Within MACE-MPA-0 (machine-learned potential), MgCu2Zn2O5 in R3m is found to have a ΔH_f of -1.4 eV atom⁻¹. CdSrSbF in P4/nmm was studied in HSE06@PBE, where its computed band gap E_g equals 1.4 eV. ordered Li0.5Na1.5O in R-3m was studied in DFT (PBEsol), where its lowest zone-center optical phonon frequency (negative if imaginary) equals -82.29 cm⁻¹. Within DFT (PBE), ZnO (zinc(II) oxide) in P42/mnm (remark: doubtful) is found to have an average high-frequency dielectric constant of 5.210. Experiment gives ZnO (wurtzite, P63mc) an electronic permittivity of 3.7 (298 K).